DFT results

* ZnTe in F-43m, cubic, Ag in an interstitial position: HSE06 Ag–Zn nearest-neighbour bond length for charge +1 2.75 Å